Relaxed structures from a DFT study of these cases:
- C on Si's site with added H near the interface of Si4O5N2 on Si(001)
- C on Si's site near the interface of Si4O5N2 on Si(001)

They can include metastable forms and reference structures, such as a clean host or a free molecule. Learned potentials proposed many of the starting structures, and made any amorphous part.

A periodic cell (CH7N22O54Si153, net moment 1 μB), relaxed in r2SCAN:
237
Lattice="11.5491 0 0 0 11.5491 0 -0.5436 -0.5228 28.8671" pbc="T T T"
O 10.912 7.285 0.154
O 0.396 11.345 0.3
O 3.303 11.32 0.326
Si 10.301 11.414 0.497
Si 9.299 3.835 0.565
O 5.156 6.017 0.596
Si 4.946 11.246 0.626
Si 2.195 3.551 0.658
Si 4.574 7.527 0.653
Si 5.194 3.276 0.825
Si 9.469 7.438 0.998
Si 2.272 7.575 1.016
Si 1.845 11.344 1.123
Si 9.559 1.782 1.813
O 5.553 8.066 1.84
Si 5.471 5.226 2.041
Si 1.789 5.514 2.031
Si 9.549 9.571 1.956
Si 5.483 1.451 2.139
Si 1.833 1.82 2.238
Si 9.377 5.508 2.227
Si 5.531 9.657 2.289
Si 1.813 9.412 2.377
Si 7.582 1.713 3.271
Si 11.346 1.849 3.42
Si 11.395 5.545 3.438
Si 7.391 5.591 3.423
Si 7.614 9.642 3.39
Si 3.647 5.548 3.512
Si 11.332 9.443 3.514
Si 3.693 1.715 3.636
Si 3.683 9.556 3.74
Si 7.492 7.599 4.708
Si 7.578 -0.079 4.824
Si 7.496 3.639 4.75
Si 11.345 7.488 4.818
Si 11.353 11.434 4.788
Si 3.692 3.675 4.926
Si 11.361 3.69 4.877
Si 3.691 7.503 4.878
Si 3.633 11.436 5.055
Si 9.395 7.521 6.145
Si 1.733 3.672 6.247
Si 5.639 3.661 6.226
Si 9.403 3.686 6.203
Si 1.726 7.524 6.191
Si 5.633 7.546 6.188
Si 5.65 11.412 6.225
Si 9.469 11.425 6.204
Si 1.658 11.421 6.258
Si 1.699 9.463 7.544
Si 9.434 9.462 7.527
Si 1.71 1.765 7.619
Si 5.617 1.751 7.601
Si 9.439 1.759 7.605
Si 1.731 5.62 7.586
Si 5.64 5.618 7.559
Si 9.404 5.634 7.571
Si 5.606 9.47 7.56
Si 3.668 1.738 8.921
Si 3.687 5.624 8.917
Si 3.638 9.482 8.88
Si 7.522 9.473 8.925
Si 11.35 9.471 8.918
Si 7.51 1.718 8.977
Si 11.361 1.75 8.983
Si 7.509 5.631 8.979
Si 11.348 5.645 8.95
Si 3.643 -0.178 10.287
Si 3.671 3.665 10.252
Si 7.51 3.662 10.277
Si 11.352 3.691 10.284
Si -0.159 7.601 10.32
Si 3.645 7.58 10.26
Si 7.497 7.59 10.324
Si -0.168 11.352 10.348
Si 7.483 11.34 10.373
Si 5.586 3.649 11.619
Si 9.424 3.638 11.62
Si 1.745 3.663 11.607
Si 9.451 7.613 11.64
Si 9.442 -0.164 11.698
Si 1.778 7.591 11.715
Si 5.53 7.662 11.659
Si 1.787 11.331 11.734
Si 5.5 11.305 11.726
Si 9.478 5.612 12.838
Si 5.536 5.658 12.827
Si 1.757 5.575 12.945
Si 5.551 1.718 13.003
Si 1.716 1.761 13.012
Si 9.429 1.761 13.069
Si 9.431 9.495 13.088
Si 2.012 9.477 13.25
Si 5.357 9.459 13.272
Si 7.511 5.777 14.03
Si -0.21 5.45 14.237
Si 3.701 5.648 14.278
Si -0.184 1.719 14.441
Si 3.638 1.707 14.363
Si 7.456 1.737 14.392
C 3.717 9.318 14.405
Si -0.113 9.437 14.398
Si 7.471 9.623 14.523
Si 3.2 11.022 15.169
Si 7.32 3.877 15.297
Si -0.127 7.382 15.512
Si 7.538 7.552 15.581
Si 3.751 7.652 15.618
Si 3.632 3.746 15.72
Si -0.216 -0.225 15.813
Si -0.253 3.635 15.83
Si 7.664 -0.011 16.052
H 4.598 -0.013 16.442
Si 9.074 3.879 16.744
Si 5.596 4.481 16.796
Si 1.757 6.96 16.823
Si 9.497 7.106 16.763
H 2.096 1.452 16.88
Si 5.742 6.869 16.895
Si 1.772 -0.017 16.958
Si 1.754 4.391 17.017
Si 5.756 -0.046 17.429
N 9.286 5.452 17.393
Si 9.68 -0.035 17.472
O 8.314 2.809 17.809
O 1.452 7.864 18.172
O 6.029 3.991 18.346
O 5.436 10.11 18.268
N 9.782 7.65 18.407
O 10.225 1.131 18.524
N 5.696 1.367 18.467
O 2.014 3.725 18.51
O 6.267 7.023 18.463
O 9.466 10.248 18.467
Si 6.916 2.657 18.635
Si 9.695 6.019 18.93
Si 1.871 -0.082 19.321
O 11.121 5.436 19.437
Si 9.389 8.945 19.42
N 3.586 -0.104 19.598
O 3.449 8.664 19.577
Si 4.454 9.938 19.583
Si 1.836 8.364 19.655
Si 4.554 1.326 19.805
N 1.068 1.476 19.867
Si 7.12 7.08 19.851
Si 10.888 1.321 20.01
Si 1.938 3.039 19.983
N 7.797 8.677 20.011
N 1.205 9.975 20.033
O 7.404 2.37 20.144
N 8.471 5.935 20.1
N 3.49 2.528 20.56
O 1.361 7.088 20.628
O 7.559 -0.283 20.801
Si 0.443 5.693 20.788
O 10.378 9.031 20.758
O 10.644 -0.005 20.893
O 10.18 2.495 20.887
O 1.321 4.281 20.932
H 6.125 6.842 20.897
O 5.42 9.716 20.859
Si 7.031 9.756 21.081
Si 7.056 1.204 21.247
Si -0.078 10.187 21.166
N 5.373 1.168 21.361
Si 9.01 5.654 21.706
N 10.752 5.875 22.007
H 2.892 0.538 22.078
Si 3.877 1.623 22.078
O 8.641 4.157 22.197
Si 9.278 2.677 22.251
O 8.025 1.653 22.46
O 8.094 6.695 22.543
O 7.35 9.281 22.61
O 0.565 10.362 22.656
Si 7.24 7.822 23.315
O 5.648 7.447 23.359
O 3.942 2.054 23.65
O 10.197 2.463 23.555
H 1.219 4.691 23.741
Si 10.959 6.163 23.701
O 10.803 7.747 24.058
Si 1.017 10.885 24.152
H 7.076 4.376 24.328
N 0.857 5.457 24.295
O 3.232 8.094 24.33
O 2.523 -0.07 24.364
O 9.644 5.536 24.441
O 0.059 0.551 24.604
Si 4.713 7.516 24.681
Si 3.584 1.04 24.918
Si 10.496 1.67 24.929
N 7.839 7.747 24.918
N 0.881 9.483 25.119
N 7.111 4.947 25.161
Si 8.385 6.082 25.31
Si 10.907 8.753 25.335
O 4.92 0.273 25.419
O 4.606 6.027 25.358
O 9.792 9.915 25.427
Si 2.199 8.499 25.537
O 9.214 0.923 25.583
N 5.381 8.617 25.823
O 11.014 2.777 25.975
Si 1.345 5.543 25.953
Si 7.063 8.83 26.035
N 7.275 10.553 26.023
O 3.03 1.946 26.138
Si 5.733 5.141 26.158
O 1.809 7.071 26.201
Si 8.904 11.02 26.235
O 2.475 4.465 26.383
Si 5.933 -0.082 26.655
O 10.882 7.907 26.708
O 2.959 9.372 26.653
N 5.095 3.671 26.791
N 8.87 6.149 26.936
Si 3.4 3.286 27.014
N 0.004 5.249 27
Si 4.454 9.097 27.174
O 6.491 1.298 27.302
Si -0.394 3.61 27.346
O 6.292 6.032 27.407
Si 10.459 6.505 27.417
O 7.46 8.377 27.551
O 9.232 11.022 27.828
Si 6.077 2.752 27.928
Si 7.627 6.788 27.942
N 5.098 10.536 27.881
O 0.721 2.828 28.203
O 4.375 7.882 28.221
O 9.885 3.587 28.312
O 7.429 3.447 28.479
H 1.21 7.289 28.526
N 3.188 2.986 28.73

A periodic cell (CH7N22O54Si153, net moment 1 μB), relaxed in r2SCAN:
237
Lattice="11.5491 0 0 0 11.5491 0 -0.5436 -0.5228 28.8671" pbc="T T T"
O 10.917 7.297 0.167
O 3.308 11.343 0.329
O 0.401 11.369 0.307
Si 10.306 11.425 0.507
Si 9.304 3.847 0.573
O 5.144 6.033 0.598
Si 4.951 11.261 0.625
Si 2.2 3.561 0.652
Si 4.574 7.547 0.659
Si 5.2 3.286 0.829
Si 9.473 7.458 1.007
Si 2.273 7.605 1.019
Si 1.85 11.369 1.128
Si 9.564 1.8 1.82
O 5.555 8.084 1.846
Si 5.47 5.244 2.04
Si 1.794 5.538 2.018
Si 9.556 9.591 1.965
Si 5.491 1.466 2.147
Si 1.838 1.844 2.245
Si 9.38 5.527 2.228
Si 5.536 9.677 2.29
Si 1.82 9.44 2.385
Si 7.589 1.744 3.277
Si 11.351 1.883 3.424
Si 7.391 5.625 3.418
Si 11.404 5.58 3.428
Si 7.619 9.673 3.394
Si 3.648 5.578 3.507
Si 11.339 9.478 3.521
Si 3.7 1.747 3.64
Si 3.69 9.589 3.745
Si 7.503 3.682 4.748
Si 7.499 7.632 4.708
Si 11.359 -0.078 4.794
Si 7.586 -0.045 4.828
Si 11.354 7.52 4.816
Si 3.698 3.712 4.926
Si 11.371 3.735 4.87
Si 3.697 7.534 4.875
Si 3.64 -0.079 5.06
Si 9.406 7.564 6.145
Si 5.659 -0.093 6.228
Si 9.476 -0.076 6.211
Si 1.738 3.719 6.243
Si 5.648 3.71 6.223
Si 9.414 3.75 6.194
Si 1.734 7.563 6.188
Si 5.64 7.585 6.186
Si 1.665 -0.084 6.261
Si 1.706 9.503 7.539
Si 9.443 9.504 7.527
Si 1.714 1.818 7.614
Si 5.629 1.804 7.594
Si 9.452 1.831 7.586
Si 1.74 5.666 7.587
Si 5.65 5.665 7.563
Si 9.417 5.689 7.584
Si 5.615 9.511 7.555
Si 3.677 1.81 8.906
Si 3.695 5.676 8.917
Si 3.646 9.534 8.871
Si 7.529 9.519 8.922
Si 11.361 9.515 8.917
Si 7.532 1.802 8.957
Si 11.363 1.821 8.974
Si 7.516 5.696 8.988
Si 11.367 5.698 8.965
Si -0.178 -0.131 10.317
Si 3.657 -0.107 10.255
Si 7.524 -0.129 10.322
Si -0.179 3.746 10.305
Si 3.68 3.726 10.261
Si 7.514 3.731 10.287
Si 3.656 7.636 10.258
Si -0.141 7.656 10.339
Si 7.495 7.651 10.346
Si 5.554 -0.087 11.636
Si 1.768 3.734 11.638
Si 9.43 3.677 11.626
Si 5.588 3.757 11.636
Si 1.773 -0.1 11.666
Si 9.453 -0.146 11.687
Si 9.461 7.643 11.651
Si 1.81 7.672 11.735
Si 5.515 7.761 11.683
Si 9.471 5.643 12.857
Si 5.511 5.76 12.876
Si 1.74 1.818 13.035
Si 5.555 1.817 12.999
Si 9.435 1.773 13.043
Si 1.761 5.653 12.987
Si 9.454 9.513 13.103
Si 2.024 9.633 13.149
Si 5.388 9.684 13.165
Si 7.499 5.795 14.054
C 3.716 9.861 14.19
Si -0.217 5.453 14.256
Si -0.19 1.706 14.416
Si 7.474 1.716 14.366
Si 3.661 1.807 14.409
Si 3.682 5.661 14.357
Si -0.059 9.451 14.405
Si 7.463 9.632 14.513
H 3.72 8.94 14.827
Si 7.316 3.85 15.26
Si -0.124 7.376 15.536
Si 3.729 -0.251 15.552
Si 7.494 7.554 15.619
Si -0.185 -0.22 15.814
Si -0.293 3.591 15.812
Si 3.585 3.766 15.754
Si 7.618 -0.036 16.045
Si 3.706 7.226 16.134
Si 9.047 3.841 16.726
Si 5.614 4.373 16.791
Si 9.476 7.073 16.781
Si 1.815 0.044 16.95
H 1.972 1.538 17.007
Si 5.81 6.708 17.011
Si 1.599 6.783 17.006
Si 1.652 4.301 17.067
Si 5.545 -0.133 17.214
N 9.283 5.404 17.408
Si 9.668 -0.072 17.475
O 8.287 2.708 17.725
O 5.315 10.033 18.136
O 6.019 3.86 18.331
O 1.283 7.763 18.289
N 5.613 1.256 18.357
N 9.779 7.595 18.423
O 10.21 1.086 18.535
Si 6.886 2.503 18.548
O 1.954 3.627 18.537
O 9.476 10.191 18.454
O 6.304 6.866 18.561
Si 9.711 5.966 18.949
Si 1.84 -0.134 19.32
Si 9.392 8.898 19.426
O 11.141 5.399 19.465
O 3.394 8.598 19.535
Si 4.414 9.868 19.503
N 3.552 -0.176 19.586
Si 1.789 8.31 19.716
Si 4.53 1.246 19.75
N 1.039 1.408 19.912
Si 7.162 6.999 19.925
Si 10.86 1.272 20.027
O 7.411 2.214 20.041
Si 1.913 2.961 20.015
N 7.806 8.608 20.012
N 8.508 5.871 20.14
N 1.18 9.934 20.063
N 3.478 2.451 20.542
O 1.371 7.035 20.722
O 7.565 -0.37 20.791
Si 0.451 5.636 20.83
O 10.369 8.986 20.774
O 5.409 9.642 20.757
O 10.591 -0.05 20.908
O 10.159 2.462 20.89
O 1.32 4.218 20.966
H 6.172 6.788 20.981
Si 7.006 9.685 21.052
Si 7.054 1.119 21.2
Si -0.106 10.158 21.189
N 5.373 1.097 21.3
Si 9.026 5.598 21.748
Si 3.891 1.55 22.045
N 10.759 5.816 22.045
H 2.92 0.453 22.075
O 8.621 4.109 22.231
Si 9.255 2.627 22.253
O 7.996 1.606 22.419
O 8.111 6.655 22.572
O 7.294 9.226 22.592
O 0.537 10.358 22.676
Si 7.229 7.778 23.321
O 5.642 7.387 23.379
O 3.964 2.008 23.612
O 10.172 2.409 23.556
Si 10.967 6.139 23.729
H 1.258 4.702 23.76
O 10.805 7.728 24.069
Si 1.014 10.878 24.166
N 0.871 5.449 24.322
O 3.231 8.079 24.342
O 2.523 -0.082 24.369
H 7.077 4.364 24.352
O 9.653 5.516 24.473
O 0.067 0.545 24.639
Si 4.708 7.498 24.697
Si 3.594 1.028 24.901
Si 10.494 1.657 24.946
N 7.839 7.736 24.923
N 0.882 9.472 25.127
N 7.112 4.943 25.179
Si 8.39 6.074 25.328
Si 10.909 8.742 25.34
O 4.926 0.266 25.418
O 4.599 6.019 25.393
O 9.793 9.905 25.432
Si 2.201 8.494 25.549
O 9.216 0.914 25.609
N 5.381 8.615 25.822
O 11.002 2.786 25.974
Si 1.356 5.543 25.977
Si 7.063 8.825 26.033
N 7.278 10.548 26.024
O 3.043 1.953 26.112
Si 5.737 5.138 26.179
O 1.818 7.071 26.227
Si 8.906 11.007 26.246
O 2.482 4.463 26.404
Si 5.94 -0.082 26.655
O 10.885 7.905 26.718
O 2.963 9.379 26.656
N 5.104 3.665 26.799
Si 3.41 3.278 27.012
N 0.01 5.251 27.018
N 8.873 6.149 26.953
Si 4.458 9.104 27.174
O 6.499 1.296 27.305
Si -0.392 3.61 27.35
O 6.297 6.03 27.428
Si 10.463 6.506 27.431
O 7.459 8.379 27.551
O 9.23 11.006 27.84
Si 6.086 2.749 27.934
N 5.102 10.543 27.882
Si 7.63 6.795 27.954
O 0.727 2.823 28.198
O 4.383 7.893 28.225
O 9.894 3.59 28.325
O 7.437 3.448 28.481
H 1.209 7.334 28.533
N 3.195 2.978 28.729

A periodic cell (CH7N22O54Si153, charge -1), relaxed in r2SCAN:
237
Lattice="11.5491 0 0 0 11.5491 0 -0.5436 -0.5228 28.8671" pbc="T T T"
O 10.92 7.303 0.162
O 3.307 11.347 0.323
O 0.402 11.375 0.303
Si 10.306 11.428 0.508
Si 2.202 3.565 0.649
Si 9.307 3.849 0.571
O 5.138 6.038 0.591
Si 4.951 11.265 0.625
Si 4.572 7.553 0.655
Si 5.201 3.29 0.828
Si 9.477 7.464 1.007
Si 2.273 7.614 1.019
Si 1.851 11.375 1.127
Si 9.565 1.804 1.819
O 5.559 8.091 1.835
Si 5.469 5.251 2.036
Si 1.797 5.544 2.014
Si 9.557 9.596 1.968
Si 5.491 1.471 2.145
Si 1.84 1.85 2.243
Si 9.382 5.531 2.226
Si 5.537 9.682 2.289
Si 1.82 9.448 2.386
Si 7.589 1.751 3.278
Si 11.353 1.889 3.424
Si 7.39 5.633 3.412
Si 11.407 5.586 3.424
Si 7.619 9.68 3.396
Si 3.649 5.584 3.506
Si 11.341 9.485 3.525
Si 3.7 1.753 3.642
Si 3.692 9.594 3.745
Si 7.5 3.692 4.746
Si 7.499 7.636 4.708
Si 11.36 -0.07 4.797
Si 7.586 -0.038 4.83
Si 11.356 7.525 4.816
Si 3.698 3.719 4.927
Si 11.374 3.743 4.867
Si 3.698 7.539 4.877
Si 3.641 -0.073 5.062
Si 9.408 7.571 6.144
Si 5.659 -0.087 6.233
Si 9.476 -0.064 6.213
Si 1.739 3.725 6.245
Si 5.648 3.716 6.226
Si 9.415 3.768 6.184
Si 1.735 7.569 6.192
Si 5.64 7.59 6.189
Si 1.666 -0.078 6.266
Si 1.708 9.508 7.545
Si 9.444 9.511 7.525
Si 1.716 1.825 7.619
Si 5.629 1.811 7.599
Si 9.453 1.855 7.573
Si 1.74 5.671 7.592
Si 5.65 5.67 7.568
Si 9.418 5.699 7.587
Si 5.615 9.515 7.559
Si 3.677 1.806 8.918
Si 7.541 1.82 8.949
Si 3.695 5.681 8.924
Si 3.647 9.539 8.88
Si 7.535 9.529 8.92
Si 11.359 9.528 8.918
Si 11.355 1.839 8.967
Si 7.517 5.708 8.994
Si 11.368 5.713 8.972
Si -0.183 -0.109 10.304
Si 3.658 -0.108 10.273
Si 7.535 -0.11 10.304
Si 3.681 3.728 10.268
Si 7.511 3.742 10.294
Si -0.177 3.758 10.31
Si 3.658 7.636 10.266
Si -0.134 7.672 10.348
Si 7.49 7.665 10.353
Si 5.578 -0.1 11.628
Si 9.43 3.681 11.632
Si 1.755 -0.113 11.663
Si 9.454 -0.146 11.68
Si 1.77 3.737 11.65
Si 5.586 3.759 11.651
Si 9.461 7.652 11.654
Si 5.514 7.782 11.694
Si 1.814 7.698 11.75
Si 9.469 5.65 12.863
Si 5.505 5.775 12.877
Si 1.746 1.808 13.031
Si 5.544 1.803 12.996
Si 9.435 1.769 13.042
Si 1.766 5.669 12.986
Si 9.458 9.517 13.113
Si 2.094 9.661 13.176
Si 5.323 9.709 13.185
C 3.71 10.076 14.028
Si 7.492 5.795 14.06
Si -0.213 5.454 14.256
Si -0.187 1.696 14.41
Si 7.468 1.708 14.359
Si 3.656 1.829 14.422
Si 3.681 5.729 14.37
Si -0.032 9.441 14.394
Si 7.444 9.622 14.5
Si 7.307 3.842 15.255
Si 3.727 -0.276 15.479
Si -0.116 7.371 15.546
Si 7.479 7.551 15.631
Si 3.577 3.806 15.741
Si -0.179 -0.234 15.812
Si -0.295 3.579 15.804
H 3.619 8.724 15.847
Si 7.613 -0.051 16.037
Si 3.694 7.286 16.179
Si 9.043 3.831 16.716
Si 5.612 4.37 16.79
Si 9.471 7.062 16.774
Si 1.838 0.03 16.927
H 1.991 1.523 17.016
Si 1.591 6.738 17.027
Si 5.791 6.687 17.024
Si 1.639 4.29 17.065
Si 5.524 -0.149 17.184
N 9.28 5.391 17.41
Si 9.667 -0.081 17.463
O 8.285 2.695 17.715
O 5.31 10.023 18.129
N 5.607 1.24 18.347
O 6.018 3.844 18.332
O 1.266 7.737 18.304
N 9.778 7.583 18.423
O 10.204 1.076 18.535
Si 6.881 2.485 18.532
O 1.947 3.613 18.537
O 9.482 10.185 18.456
O 6.295 6.848 18.578
Si 9.711 5.956 18.944
Si 1.838 -0.147 19.298
Si 9.395 8.889 19.419
O 11.139 5.388 19.471
O 3.391 8.586 19.535
Si 4.411 9.857 19.492
N 3.548 -0.188 19.591
Si 4.529 1.232 19.737
Si 1.786 8.297 19.715
N 1.038 1.395 19.909
Si 7.164 6.989 19.925
Si 10.86 1.262 20.018
O 7.413 2.199 20.029
Si 1.91 2.946 20.009
N 7.809 8.598 20.012
N 8.512 5.864 20.144
N 1.179 9.923 20.061
N 3.476 2.439 20.538
O 1.375 7.024 20.736
Si 0.455 5.625 20.829
O 10.367 8.978 20.776
O 5.407 9.63 20.751
O 7.566 11.168 20.792
O 10.59 -0.055 20.911
O 10.161 2.454 20.887
O 1.321 4.206 20.97
H 6.189 6.784 20.997
Si 7.004 9.675 21.043
Si 7.052 1.11 21.187
Si -0.106 10.152 21.18
N 5.373 1.087 21.293
Si 9.03 5.589 21.745
Si 3.889 1.538 22.032
N 10.761 5.806 22.048
H 2.921 0.439 22.076
Si 9.254 2.617 22.244
O 8.625 4.102 22.235
O 7.993 1.599 22.411
O 8.12 6.642 22.585
O 7.291 9.217 22.588
O 0.535 10.354 22.674
Si 7.231 7.771 23.315
O 5.644 7.378 23.38
O 3.964 2.003 23.602
O 10.168 2.399 23.552
H 1.296 4.74 23.741
Si 10.969 6.137 23.726
O 10.801 7.727 24.063
Si 1.014 10.876 24.158
H 7.08 4.37 24.348
N 0.874 5.453 24.322
O 3.232 8.075 24.34
O 2.523 -0.085 24.369
O 9.663 5.514 24.484
O 0.07 0.542 24.642
Si 4.711 7.497 24.696
Si 3.595 1.029 24.892
Si 10.495 1.655 24.941
N 7.839 7.736 24.921
N 0.883 9.469 25.122
N 7.115 4.945 25.179
Si 8.393 6.076 25.326
Si 10.909 8.741 25.333
O 4.928 0.268 25.413
O 4.601 6.019 25.395
O 9.793 9.904 25.43
Si 2.203 8.495 25.546
O 9.219 0.913 25.61
N 5.382 8.618 25.817
O 11.004 2.787 25.968
Si 1.359 5.546 25.976
Si 7.064 8.827 26.028
N 7.279 10.55 26.021
O 3.047 1.957 26.103
Si 5.741 5.14 26.179
O 1.824 7.073 26.23
Si 8.908 11.006 26.246
O 2.486 4.466 26.401
O 2.965 9.384 26.649
Si 5.94 -0.08 26.651
O 10.888 7.904 26.711
N 5.107 3.666 26.796
Si 3.413 3.279 27.008
N 0.011 5.253 27.014
N 8.874 6.152 26.953
Si 4.459 9.108 27.17
O 6.5 1.298 27.301
Si -0.39 3.611 27.344
O 6.3 6.032 27.428
Si 10.464 6.508 27.429
O 7.458 8.382 27.547
O 9.231 11.003 27.839
Si 6.088 2.75 27.934
N 5.102 10.546 27.878
Si 7.632 6.8 27.955
O 0.731 2.826 28.192
O 4.38 7.894 28.216
O 9.896 3.591 28.319
O 7.441 3.449 28.475
H 1.21 7.343 28.531
N 3.198 2.979 28.723

A periodic cell (CH7N22O54Si153, charge -2, net moment 1 μB), relaxed in r2SCAN:
237
Lattice="11.5491 0 0 0 11.5491 0 -0.5436 -0.5228 28.8671" pbc="T T T"
O 10.903 7.296 0.163
O 0.391 11.339 0.271
O 3.283 11.315 0.299
Si 10.298 11.419 0.501
Si 9.289 3.836 0.572
O 5.122 6.019 0.579
Si 4.548 7.531 0.643
Si 4.925 11.249 0.625
Si 2.189 3.554 0.656
Si 5.186 3.277 0.829
Si 9.459 7.448 1.015
Si 2.252 7.585 1.021
Si 1.831 11.347 1.113
Si 9.54 1.782 1.808
O 5.541 8.076 1.81
Si 5.447 5.233 2.032
Si 1.767 5.518 2.024
Si 9.529 9.586 1.961
Si 5.46 1.448 2.129
Si 1.813 1.823 2.226
Si 9.354 5.511 2.229
Si 5.513 9.661 2.283
Si 1.795 9.423 2.383
Si 7.553 1.718 3.248
Si 11.327 1.853 3.413
Si 7.357 5.608 3.409
Si 11.373 5.556 3.436
Si 7.59 9.649 3.389
Si 3.625 5.556 3.504
Si 11.312 9.454 3.522
Si 3.672 1.723 3.627
Si 3.668 9.561 3.74
Si 7.432 3.645 4.718
Si 7.461 7.607 4.713
Si 7.549 -0.065 4.817
Si 11.314 7.496 4.829
Si 11.329 11.445 4.798
Si 3.657 3.684 4.918
Si 11.327 3.697 4.872
Si 3.662 7.509 4.884
Si 3.614 11.446 5.053
Si 9.332 3.695 6.149
Si 9.432 -0.109 6.204
Si 1.705 3.681 6.243
Si 5.599 3.679 6.227
Si 1.698 7.533 6.2
Si 9.36 7.528 6.152
Si 5.604 7.557 6.199
Si 5.626 11.427 6.232
Si 1.64 11.43 6.262
Si 9.338 5.614 7.538
Si 1.672 9.473 7.549
Si 9.384 9.477 7.522
Si 1.681 1.779 7.621
Si 5.577 1.771 7.604
Si 9.372 1.8 7.57
Si 1.696 5.625 7.587
Si 5.592 5.628 7.569
Si 5.571 9.485 7.566
Si 3.639 1.745 8.941
Si 11.29 1.803 8.928
Si 3.649 5.646 8.94
Si 11.277 5.603 8.895
Si 3.608 9.495 8.898
Si 7.482 9.491 8.943
Si 11.302 9.486 8.898
Si 7.466 1.74 8.986
Si 7.464 5.649 8.988
Si 11.285 7.551 10.216
Si 3.6 -0.171 10.321
Si 11.285 -0.125 10.263
Si 3.654 3.679 10.272
Si 7.488 3.682 10.297
Si 11.354 3.694 10.303
Si 3.594 7.602 10.294
Si 7.421 -0.188 10.396
Si 7.426 7.61 10.35
Si 1.643 -0.169 11.622
Si 9.419 3.647 11.629
Si 5.566 3.68 11.645
Si 1.623 7.564 11.592
Si 9.409 7.618 11.621
Si 9.405 -0.149 11.685
Si 1.758 3.657 11.664
Si 5.473 7.722 11.731
Si 5.456 11.313 11.791
Si 9.479 5.628 12.839
Si 5.524 5.695 12.855
Si 1.649 9.465 12.902
Si 5.553 1.747 13.03
Si 1.758 5.626 12.951
Si 1.755 1.717 13.053
Si 9.447 1.762 13.072
Si 9.389 9.502 13.075
Si 5.464 9.512 13.42
Si 7.517 5.782 14.04
Si -0.203 5.469 14.245
Si 3.706 5.758 14.325
Si -0.184 9.435 14.313
H 3.2 9.427 14.282
Si 7.483 1.727 14.393
Si -0.158 1.716 14.453
Si 3.693 1.678 14.46
Si 7.544 9.63 14.543
C 4.154 9.445 14.891
Si 7.35 3.867 15.29
Si -0.069 7.414 15.5
Si 7.591 7.548 15.6
Si 3.65 3.792 15.712
Si -0.133 -0.259 15.786
Si -0.221 3.645 15.826
Si 3.92 7.706 15.822
Si 3.901 11.165 15.782
Si 7.68 -0.017 16.068
Si 9.107 3.872 16.737
Si 5.64 4.462 16.794
Si 1.819 7.004 16.841
Si 9.56 7.098 16.762
Si 5.83 6.815 16.941
Si 1.873 0.007 16.953
H 2.032 1.505 16.953
Si 1.782 4.425 17.021
Si 5.658 -0.077 17.329
N 9.326 5.442 17.405
Si 9.739 -0.048 17.452
O 8.341 2.787 17.791
O 1.433 7.87 18.205
O 6.056 3.955 18.347
O 5.459 10.1 18.283
N 5.687 1.341 18.422
N 9.814 7.641 18.421
O 10.271 1.123 18.516
O 2.021 3.75 18.524
O 6.31 6.978 18.517
O 9.514 10.247 18.473
Si 6.931 2.608 18.593
Si 9.728 6.012 18.936
Si 1.886 -0.075 19.31
Si 9.421 8.943 19.419
O 11.15 5.432 19.459
N 3.599 -0.111 19.617
O 3.458 8.663 19.594
Si 4.474 9.935 19.583
Si 1.845 8.373 19.674
Si 4.574 1.318 19.775
N 1.089 1.487 19.889
Si 7.168 7.067 19.882
Si 10.912 1.327 20.003
Si 1.959 3.045 19.984
N 7.833 8.667 20.022
O 7.431 2.321 20.104
N 8.512 5.926 20.12
N 1.222 9.986 20.052
N 3.514 2.527 20.55
O 1.381 7.096 20.66
O 7.587 -0.304 20.815
Si 0.472 5.694 20.804
O 10.397 9.037 20.772
O 10.656 0.009 20.899
O 10.193 2.502 20.878
H 6.183 6.841 20.942
O 5.438 9.7 20.866
O 1.354 4.287 20.957
Si 7.049 9.74 21.08
Si 7.075 1.187 21.226
Si -0.066 10.2 21.169
N 5.395 1.161 21.341
Si 9.04 5.644 21.72
N 10.776 5.867 22.026
H 2.915 0.529 22.072
Si 3.9 1.614 22.054
Si 9.293 2.667 22.241
O 8.661 4.15 22.212
O 8.034 1.651 22.444
O 8.121 6.68 22.565
O 7.361 9.265 22.615
O 0.559 10.379 22.669
Si 7.252 7.809 23.318
O 5.659 7.431 23.363
O 10.21 2.441 23.546
O 3.963 2.047 23.631
H 1.261 4.724 23.741
Si 10.97 6.161 23.716
O 10.806 7.746 24.067
Si 1.02 10.893 24.16
H 7.086 4.374 24.334
N 0.868 5.461 24.312
O 3.236 8.081 24.326
O 2.528 -0.064 24.359
O 9.659 5.533 24.461
O 0.07 0.556 24.64
Si 4.72 7.509 24.681
Si 3.594 1.046 24.903
Si 10.496 1.672 24.936
N 7.845 7.744 24.924
N 0.885 9.483 25.118
N 7.118 4.946 25.166
Si 8.393 6.081 25.321
Si 10.91 8.756 25.34
O 4.923 0.273 25.413
O 4.612 6.02 25.358
O 9.795 9.919 25.426
Si 2.204 8.499 25.532
O 9.21 0.921 25.577
N 5.383 8.616 25.817
O 10.99 2.795 25.974
Si 1.35 5.549 25.97
Si 7.063 8.829 26.034
N 7.274 10.552 26.017
O 3.033 1.959 26.114
Si 5.739 5.137 26.164
O 1.814 7.079 26.211
Si 8.901 11.02 26.237
O 2.482 4.473 26.388
O 2.967 9.389 26.63
Si 5.931 -0.085 26.656
O 10.882 7.914 26.715
N 5.098 3.669 26.787
N 8.871 6.154 26.945
Si 3.403 3.286 27.014
N 0.004 5.259 27.008
Si 4.453 9.098 27.169
O 6.489 1.296 27.295
Si -0.4 3.618 27.353
O 6.295 6.035 27.408
Si 10.458 6.514 27.431
O 7.455 8.379 27.55
O 9.225 11.023 27.826
Si 6.074 2.748 27.934
N 5.094 10.534 27.876
Si 7.627 6.793 27.954
O 0.729 2.832 28.183
O 4.349 7.871 28.195
O 9.886 3.596 28.324
O 7.435 3.447 28.453
H 1.191 7.314 28.532
N 3.184 2.98 28.72
